{"formula": "AcGe", "sg": "Cmcm", "xc": "r²SCAN", "volume [Å³/atom]": 30.2}
{"formula": "hexagonal CaGaAl", "sg": "No. 187", "case": "wavelength: 300, thickness: 10", "xc": "GGA-PBEsol", "least plasma energy over polarisations [eV]": 4.95, "ratio of the second-greatest to the greatest of the three principal plasma energies": 0.72, "reflectance at 300 nm [%]": 60, "plasmonic quality −ε1/ε2 at 300 nm": 0.99, "lightness L*": 83, "redness a*": 0.00}